| Formula | System | Functional | Remark | Solute segregation energy to the lowest-energy site from a substitutional site in bulk W (negative if bound) [eV] |
|---|---|---|---|---|
| S solute atom at the [1-10]-axis Σ3 symmetric tilt CSL boundary on the (111) plane of bcc W | one solute atom per 0.70 nm² | DFT (PBEsol) | the same calculation in r2SCAN missed its lab check | -2.77 |
| sulfur at the coincidence-lattice interface between the (001) faces of W and TiN | one solute atom per 0.80 nm², matched at 8:9 surface cells, rotated by 45°, TiN strained by -0.2% and -0.2% | DFT (r2SCAN) | not checked against measurements; an idealized interface, with no sites tried inside the TiN | -4.03 |